- orthorhombic CdSbSnBr (#59), +0.75% strain applied along the [010] axis: r2SCAN meta-GGA density of states within about 0.2 eV of the Fermi level 0.242 states/eV per atom